InGaZnO4 in the amorphous phase, O atom (bonded to 1 Ga and 3 Zn; 2.91 Å from the defect) at interstitial H (charge -1; as a hydroxyl; nearest metals Zn at 2.2 Å, Ga at 2.2 Å, Ga at 2.6 Å, Zn at 2.8 Å and In at 3.1 Å) | LAK on r2SCAN geometries (remark: such values missed their lab check; a learned potential made the glass; metals trap two of the electrons, and in HSE06 such forms are almost never as stable as charge +1; includes a lasting rearrangement of the glass) | C_Q(¹⁷O): -1.80 MHz